DFT results

Compound	Symmetry	Functional	Remark	Mixing enthalpy with respect to Imm2 Cu$_{2}$PbTe$_{3}$ and Imm2 Ag$_{2}$PbTe$_{3}$ [meV atom⁻¹]
Pb$_{2}$Ag$_{3}$CuTe$_{6}$	No. 1	HSE06	doubtful: it includes the strain energy of another functional's geometry	0.103